Simulation summary

When SrCaTi2O6 (Fm-3m) is calculated with PBE, the ρ_calc is 4.417 g cm⁻³, the nearest-neighbor distance averaged over all atoms is 2.120 angstrom, the lattice parameter a is 7.832 angstrom and the ⟨d_NN⟩ (Ca site, 12-fold coordination) is 2.769 angstrom.
We ran PBE on Ga3NSb2 (Imm2) and found that its ρ_calc is 5.727 g cm⁻³, its nearest-neighbor distance averaged over all atoms is 2.234 angstrom, its lattice parameter a is 3.984 angstrom, its cell parameter along the b axis is 12.08 angstrom, its c-axis lattice parameter is 5.625 angstrom and its ⟨d_NN⟩ (N site, 4-fold coordination) is 2.086 angstrom.
When RuO2 (tetragonal, P42/mnm) at ambient pressure is measured, the density is 6.97 g/cm³ (relative density). We ran PBEsol on RuO2 (Fm-3m) (at 3 GPa) and found that its ρ_calc is 8.200 g cm⁻³, its nearest-neighbor distance averaged over all atoms is 2.061 angstrom and its minimum distance from Ru to any other atom is 2.061 angstrom.
When Pb8SSe4Te3 (P3m1) is calculated with PBE, the ρ_calc is 6.261 g cm⁻³, the nearest-neighbor distance averaged over all atoms is 2.984 angstrom, the lattice parameter a is 5.319 angstrom, the c-axis lattice parameter is 25.86 angstrom and the ⟨d_NN⟩ (Pb site, 4-fold coordination) is 3.065 angstrom.